Calculated properties

Formula, Symmetry, Case, Method, Result
Ta₃In intermetallic, P4/mmm, biaxially strained by -2.4% in the (100) plane, PET-MAD-S 1.6 (machine-learned potential), V/N 18.3 Å3/atom
Ba₂Sr₂P₂O, I4/mmm, biaxially strained by +2% in the (001) plane, DFT-PBEsol, strain energy 7.795 meV atom⁻¹; direction-averaged in-plane stress σip (positive for tension) 2.177 GPa